Calculated properties

## zinc-blende GaAs in F-43m, Be on Ga's site next to a vacancy of As, charge -1, spin 1/2, about Cs symmetry, nucleus: As with 4 Ga at 2.44 to 2.49 Å, 2.49 Å from the atom with the most spin, mean of 2 alike
PBEsol on HSE06 geometries results
remark: this charge is never the stable one; the isotropic part lacks core polarization; in a test radical the isotropic part was over 25% off the all-electron value
⁷⁵As isotropic hfcc: 111 MHz
axial hyperfine interaction parameter b for ⁷⁵As (where A∥ = a + 2b): 14.9 MHz